Computed values

When VSnO4 (space group Cmmm) is calculated with mBEEF, the maximum spin magnetic moment on a single atom is 1.096 μB. When W6PtAl (space group Pm-3) is calculated with optPBE-vdW, the enthalpy of formation is -0.04 eV atom⁻¹. We ran WC on Cu2CdSiS2Te2 (space group C2) and found that its effective mass of electrons is 0.10 m_e. We ran HSE06 on Hf3BN2 (space group Immm) and found that its softest optical mode frequency at q = 0 (negative if unstable) is 124.2 cm⁻¹. When KAgCdS2 (space group P2/c) is calculated with r²SCAN, the effective mass of electrons is 0.47 m_e. When Zn4VPN6 (space group Cm) is calculated with GGA-PBEsol, the static relative permittivity is 13.8. We ran HSE06 on MgCd2ZnS3O (space group Pm) and found that its mean separation ⟨d⟩ between oxygen and its 4 closest neighbors is 2.154 Å and its mean separation ⟨d⟩ between sulfur and its 4 closest neighbors is 2.462 Å. When Ti2AgAl8 (space group P4/mmm) is calculated with SevenNet-0 (machine-learned potential), the Hill shear modulus is 18.54 GPa, the Hill-averaged Young's modulus is 51.79 GPa, the c11 is 125.8 GPa, the c12 is 78.24 GPa, the c13 is 76.70 GPa and the c33 is 79.28 GPa. When Ca2PdAl3 (space group R-3m) is calculated with r²SCAN, the lattice constant a is 5.556 Å, the unit-cell edge length c is 13.52 Å, the ρ is 3.686 g cm⁻³ and the average nearest-neighbor distance is 2.922 Å. When FrFeF6 (space group R-3m) is calculated with r²SCAN, the net magnetic moment μ is 0.38 Bohr magnetons per atom. We ran GGA-PBEsol on ordered In0.25Ga0.75P (space group R3m) (keeping the InGa3As4 lattice) and found that its calculated energy gap is 0.36 eV. We ran GLLB-SC on BeZnHgTe3 (space group Cc) and found that its reciprocal of the direction-averaged inverse hole effective mass is 0.279 m_e. We ran GGA-PBEsol on CaPdAlSi2 (space group I-4m2) (+3.6% (100) biaxial strain, out-of-plane dimension fixed) and found that its softest optical mode frequency at q = 0 (negative if unstable) is 69.17 cm⁻¹. When SrHN (space group I4mm) is calculated with PET-OMAD-S+D3(BJ) (machine-learned potential), the Hill shear modulus is 28.91 GPa, the Hill-averaged Young's modulus is 75.23 GPa, the c11 is 132.5 GPa, the c12 is 29.09 GPa, the c13 is 25.11 GPa and the c33 is 143.1 GPa. We ran LDA on CsLi2As (space group R-3m) and found that its atomic volume is 25.4 Å3/atom. When RbZnP (space group P-6m2) (keeping the KZnP lattice) is calculated with DSH, the calculated energy gap is 1.92 eV.